compound  case  method  sum of B atomic spin populations [electrons]  sum of N atomic spin populations [electrons]
hexagonal boron nitride  vacancy on the B sublattice, D_3h-like S = 1 center in charge state -1, lattice constants from experiment  HSE06  0.03  1.97